the (100) Ag3 W5 surface (space group #71) (5.0 Å film) was studied in rev-vdW-DF2 (remark: doubtful: the cell's symmetry or starting geometry may have kept it from a lower structure), where its density of states within about 0.2 eV of the Fermi level equals 1.014 states/eV per atom.
An arsenic-on-silicon substitution (As_Si) in Al3 Co3 Si1 (space group #166) (1 in 4) was studied in HSEsol, where its density of states within about 0.4 eV of the Fermi level equals 0.251 states/eV per atom, its spin polarisation near the Fermi level equals 20.07 % and its largest spin moment on one atom equals 0.781 μB.
Within r2SCAN, a (100)-oriented film of Al3 Ir1 La1 (about 9 Å thick) is found to have a work function of 3.86 eV.
Within PBEsol, a (100)-oriented film of As2 Ba1 Ni1 Ti1 (about 12 Å thick, with Hf for the outermost Ti) is found to have a work function of 3.84 eV.
the (110) Sc1 Zn2 Zr1 surface (space group #225) (4.7 Å film) was studied in HSE12s+SOC (remark: doubtful), where its density of states within about 0.2 eV of the Fermi level equals 0.812 states/eV per atom.
Within WC, the (100) surface of ScPtCu (space group I4mm) (6.7 Å film) is found to have a surface energy of 2.08 J/m2.
Neutral interstitial zirconium (Zr_i) in P2 Y1 Zr1 (space group #166) (28-atom cell) was studied in HSE06, where its density of states within about 0.4 eV of the Fermi level equals 0.315 states/eV per atom.
A neutral Ru-on-Al antisite (site 1 of 2) in Ti5Ru8Al3 (space group P2/m) (32-atom cell) was studied in HSE03, where its density of states within about 0.4 eV of the Fermi level equals 0.349 states/eV per atom.
A (110)-oriented film of Ba3 Ga2 (about 12 Å thick) was studied in PBEsol, where its lattice constant a equals 6.311 Å, its lattice constant b equals 9.190 Å, its mean distance to the nearest neighbour equals 3.035 Å and its height between the outermost atoms equals 10.52 Å.
A silicon-on-germanium substitution (Si_Ge) in Ba1 Ge1 Ni1 (space group #62) (1 in 8) was studied in vdW-DF2, where its density of states within about 0.4 eV of the Fermi level equals 0.625 states/eV per atom.
A neutral Sn vacancy (13-fold site) in Ca2Au3Sn2 (space group C2/m) (42-atom cell, from the pure elements) was studied in PBEsol (remark: doubtful), where its formation energy equals 1.64 eV.
Within HISS, RuCo2Rh3Al6 (space group Pmm2) is found to have a computed band gap of 0.00 eV.
A neutral strontium monovacancy (V_Sr) in strontium metatantalate (SrTa2O6) (space group #123) (36-atom cell) was studied in HSE06, where its computed widest gap near the Fermi level equals 3.685 eV and its computed gap between filled and empty levels equals 0.000 eV. In experiments on undoped SrTa2O6 (orthorhombic, Pnma), the band gap is 4.4 eV.
Within HSE06, a neutral iodine monovacancy (V_I) (site 1 of 3) in a sheet of mercury diiodide (HgI2) (24-atom cell, Hg-rich) (remark: doubtful: it includes the strain energy of another functional's geometry) is found to have a formation energy of 1.48 eV.
Within PBEsol, a (100) film of Rb2CdF2Cl2 (about 9 Å thick (on the ordered crystal's own axes), with Cu for the outermost Cd) is found to have an ionization energy of 5.34 eV.
the (010) In1 Pt2 Sn3 Sr2 surface (space group #8) (4.4 Å film) was studied in r2SCAN (remark: doubtful), where its density of states within about 0.2 eV of the Fermi level equals 0.515 states/eV per atom.